DFT results

Calculations on trigonal Mg₂RbCs₃Br₈ (space group P3̄m1) with r²SCAN+rVV10 yield a Cs 5p PDOS per atom integrated over occupied states of 6.0, a mean energy of the filled cesium 5p states measured from the valence band edge of -6.66 eV, a Rb 4p PDOS per atom integrated over occupied states of 6.0, a mean energy of the filled rubidium 4p states measured from the valence band edge of -8.95 eV, a Br 4p PDOS per atom integrated over occupied states of 5.8 and a mean energy of the filled bromine 4p states measured from the valence band edge of -0.84 eV.